Calculated properties

At the r²SCAN+rVV10 level, a slab model of the tetragonal Hf0.5Zr0.5O2 (110) surface (P42/nmc, free-standing, 6 cation layers) (Miller indices referred to a 3.6 × 3.6 × 5.2 Å cell, alternating Hf and Zr planes, 2 H2O adsorbed per 26 Å² cell on each surface) (remark: not checked against measurements; it may have no barrier to the lower form; sensitive to the arrangement of H; only metastable; the k-mesh can miss a band edge) shows an ionisation energy (mean of both faces) of 5.94 eV, an electron affinity (mean of both faces) of 1.08 eV and a calculated band gap (counting any surface states) of 4.85 eV. According to r²SCAN+rVV10, a free-standing (010) film of 2 cation layers cut from polar orthorhombic (Pca21) ZrO2 (polar axis c, with 2 H2O taken up on each face per 27 Å² cell) (remark: the same calculation in HSE06 missed its lab check; sensitive to the arrangement of H; the k-mesh can miss a band edge) has an ionisation energy (from the bulk band edge, mean of both faces) of 7.01 eV. At the one-shot HSE06 on r²SCAN+rVV10 orbitals and geometries level, a free-standing wurtzite (P6_3mc) AlN(10-10) slab with 6 cation layers (in-plane lattice constants optimized, areas taken before relaxation, unpassivated) (remark: this method missed its lab check; the k-mesh can miss a band edge) shows an ionisation energy (from the bulk band edge, mean of both faces) of 6.84 eV. According to r²SCAN+rVV10, a polar o-phase (Pca21) HfO2 (111) film with 3 layers of metal ions and vacuum on both sides (polar c axis, bare surfaces) (remark: not checked against measurements; the k-mesh can miss a band edge) has an ionisation energy (polarization's positive face) of 6.06 eV, an ionisation energy (polarization's negative face) of 7.25 eV, an electron affinity (polarization's positive face) of 2.22 eV, an electron affinity (polarization's negative face) of 3.41 eV and a calculated band gap (counting any surface states) of 3.84 eV. According to one-shot HSE06 on r²SCAN+rVV10 orbitals and geometries, a free-standing (100) film of 6 cation layers cut from brookite (Pbca) TiO2 (indexed on a 9.2 × 5.4 × 5.1 Å cell, with 1 × (O replaced by 2 F) on each face per 28 Å² cell) (remark: this method missed its lab check; the k-mesh can miss a band edge) has an ionisation energy (from the bulk band edge, mean of both faces) of 9.42 eV. At the one-shot HSE06 on r²SCAN+rVV10 orbitals and geometries level, a free-standing wurtzite (P6_3mc) GaN(0001) slab with 4 cation layers ((2×2) surface cell of 35 Å², F⁻ added to the positive face and H⁺ to the negative face, 3 of each) (remark: this method missed its lab check; sensitive to the arrangement of H; the k-mesh can miss a band edge) shows an ionisation energy (from the bulk band edge, polarization's positive face) of 8.11 eV and an ionisation energy (from the bulk band edge, polarization's negative face) of 4.90 eV. At the one-shot HSE06 on r²SCAN+rVV10 orbitals and geometries level, a free-standing wurtzite (P6_3mc) ZnO(11-20) slab with 6 cation layers (clean slab) (remark: not checked against measurements; the k-mesh can miss a band edge) shows an ionisation energy (mean of both faces) of 7.32 eV, an electron affinity (mean of both faces) of 4.36 eV and a calculated band gap (counting any surface states) of 2.96 eV. According to one-shot HSE06 on r²SCAN+rVV10 orbitals and geometries, a freestanding MgO thin film with (100) surfaces and 8 cation layers derived from the Fm-3m rocksalt structure (2×2 lateral supercell (A = 35 Å²), top and bottom surfaces each carrying 1 H2O) (remark: not checked against measurements; sensitive to the arrangement of H; the k-mesh can miss a band edge) has an ionisation energy (mean of both faces) of 6.35 eV, an electron affinity (mean of both faces) of 1.35 eV and a calculated band gap (counting any surface states) of 5.00 eV. According to r²SCAN+rVV10, free-standing α-Al2O3 in the corundum structure (R-3c, (0001) slab, thickness = 8 cation layers) (indexed with a = 4.8 Å, b = 4.8 Å, c = 13.0 Å, coverage of 1 NH3 per 20 Å² on each surface) (remark: the same calculation in HSE06 missed its lab check; sensitive to the arrangement of H; the k-mesh can miss a band edge) has an ionisation energy (from the bulk band edge, mean of both faces) of 2.85 eV. According to r²SCAN+rVV10, a substrate-free GeO2 film (tetragonal rutile, P42/mnm) with (101) orientation and 6 layers of cations (both in-plane lattice parameters strained by -2%, bare faces) (remark: not checked against measurements; the k-mesh can miss a band edge) has an ionisation energy (mean of both faces) of 7.95 eV, an electron affinity (mean of both faces) of 5.86 eV and a calculated band gap (counting any surface states) of 2.08 eV.